Computed values

We ran PBEsol ΔSCF on r²SCAN+rVV10 geometries on an N atom (in Cl2H2NV; bonded to 2 H and V; donating an H bond to O) of the adsorbed product of the step O-VCl3* + NH3 → O-VCl2(NH2)* + HCl (earlier: VCl4 binds at O-H and loses Cl as HCl) on α-cristobalite SiO$_{2}$(101) slab with single (Q3) silanols at a coverage of 4.9 nm⁻² (coverage 0.61 per nm²) (remark: not checked against measurements; the product may have lower forms) and found that its nitrogen 1s core-electron binding energy shift (ΔCEBE) from N bonded to 3 H in gaseous NH$_{3}$ is -1.44 eV. When O vacancy in amorphous In–Ga–Zn–O with a cation ratio In:Ga:Zn of 1:1:4 (156-atom sample no. 4, Fermi level at the conduction band minimum, against ½O2) is calculated with DFT-r2SCAN (remark: a learned potential made the glass; not checked against measurements), the E$_{f}$ at the most stable site (q = +2) is 2.20 eV. We ran DFT-PBEsol on a substitutional Ti impurity at the In site in wurtzite InN (charge +1) (remark: from a small supercell, whose images affect the defect strongly; the host's gap nearly or wholly closes in this functional) and found that its Ti–N stretching force constant for the nearest N atom is 9.4 eV/Å² and its radial force constant k$_{r}$ between Ti and each of the 2nd to 4th closest neighbouring N atoms is 8.6 eV/Å². When a parallel bilayer of CdI2-type ZnI2 sliding from AbC AbC to AbC BcA stacking (sites lettered from the bottom, anions in capitals) is calculated with DFT (LDA) (remark: not checked against measurements), the lattice constant (fixed at the monolayer value) is 3.941 Å, the E$_{b}$ for sliding from AbC AbC stacking is 18.92 meV per unit cell, the E$_{b}$ per area for sliding from AbC AbC stacking order is 1.407 meV Å⁻², the interlayer sliding barrier out of the AbC BcA stacking is 9.98 meV per unit cell and the peak shear stress τ$_{max}$, sliding from the AbC AbC stacking is 276 MPa. When Sr on Hf's site next to W on Hf's site in HfZrO4 [Pc] (polar orthorhombic phase, Hf and Zr in alternate (001) planes, charge 0, atom: O with 1 W at 1.79 Å, 1 Zr at 2.32 Å and 1 Sr at 2.48 Å, 1.8 Å from the defect) is calculated with PBEsol ΔSCF on r²SCAN geometries (remark: such values missed their lab check), the oxygen 1s core-electron binding energy minus its value at the same site in the defect-free lattice is 0.96 eV and the O 1s core-level binding energy shift relative to the average over O sites in the perfect crystal is 0.73 eV. We ran DFT-r2SCAN on substitutional Ti on the Si sublattice at the Σ5 (210)/[001] STGB in fluorite NiSi$_{2}$ (substituting on the most compressed Si site, one solute atom per 1.30 nm²) (remark: not checked against measurements) and found that its segregation energy from substitutional solution in the NiSi$_{2}$ bulk (negative when the solute is bound) is -0.06 eV. When [MnI(H$_{2}$O)$_{5}$]⁺ in aqueous solution (octahedral, sextet) is calculated with B3LYP-D4/C-PCM with no outer waters, the Mn–I bond length is 2.827 Å, the shortest Mn–O(water) distance is 2.228 Å and the longest Mn–OH2 bond length is 2.245 Å. When AlN in the wurtzite structure with 25% Mg and 25% Zr cation substitution and with doped and dopant-free cation planes alternating along c (stress-free, Al24Mg12Zr12N48 cell, uniform polarization reversal through the layered hexagonal structure) is calculated with DFT-r2SCAN (remark: the same calculation in r2SCAN+rVV10 missed its lab check; real films switch at far lower fields), the E$_{c}$,int from the path's maximum slope, forward direction is 12.1 MV/cm and the intrinsic coercive field from the maximum slope of the switching path, backward is 12.2 MV/cm.